First-principles data

| Formula | System | Method | Remark | ΔE‡ relative to the separated reactants [eV] |
|---|---|---|---|---|
| a-Al₂O₃ slab with 7.2 surface OH per nm² | reaction Mo(NMe2)4 → Mo(NMe2)3* + NMe2* (with one of the surface's OH pulled off it and onto the Mo in the product's settled form, so that the unit has no bond to the surface; Mo(NMe2)4 = tetrakis(dimethylamido)molybdenum), A = 1.11 nm² per cell | optB88-vdW//r2SCAN+rVV10 | r2SCAN+rVV10 missed its lab check on barriers; a higher saddle may lie on the way; a structure isn't fully relaxed; crowded by its periodic images; one patch of a glass that a learned potential made; other bonds change too; the slab has a lower form | -0.12 |